| Formula | System | Functional | Remark | Result |
|---|---|---|---|---|
| 4H-SiC | arsenic incorporated on the silicon sublattice (As_Si), minimum-energy configuration at every charge state | HSE06 hybrid DFT | not checked against measurements | ΔEf (q = +1, EF = E_VBM) at a hydrostatic volume change ΔV/V0 = -1.5% 41 meV; ΔEf (q = +1, EF = E_VBM) at a hydrostatic volume change ΔV/V0 = +1.5% -40 meV; formation energy at -2% (001) biaxial strain relative to the unstrained crystal, charge state +1, Fermi level at the valence band maximum 181 meV; formation energy at +2% (001) biaxial strain relative to the unstrained crystal, charge state +1, Fermi level at the valence band maximum 2 meV; strain-induced shift in formation energy for charge state q = +1 with EF at the valence band maximum, uniaxial stress along [100], ε = -1% 87 meV; strain-induced shift in formation energy for charge state q = +1 with EF at the valence band maximum, uniaxial stress along [100], ε = +1% 18 meV |
| Si-I | cadmium on a lattice site (Cd_Si), minimum-energy configuration at every charge state | HSE06 hybrid DFT | - | ΔEf (q = -2, EF = E_VBM) at a hydrostatic volume change ΔV/V0 = -1.5% 90 meV; ΔEf (q = -2, EF = E_VBM) at a hydrostatic volume change ΔV/V0 = +1.5% -91 meV; change in defect formation energy at -2% biaxial strain in the (001) plane, most favorable orientation, charge state -2, Fermi level at the VBM -54 meV; change in defect formation energy at +2% biaxial strain in the (001) plane, most favorable orientation, charge state -2, Fermi level at the VBM -502 meV; change in defect formation energy at -1% strain under uniaxial stress along [110] for charge state -2, most favorable orientation, Fermi level at the VBM -114 meV; change in defect formation energy at +1% strain under uniaxial stress along [110] for charge state -2, most favorable orientation, Fermi level at the VBM -116 meV |